DFT results

| Crystal | Space group | Case | Functional | Mean density of states in a window of roughly ±0.4 eV centred on EF [states/eV per atom] |
|---|---|---|---|---|
| PdAu3Cu2In3 | P-62m | neutral N interstitial, 27-atom cell | DFT (PBEsol) | 0.322 |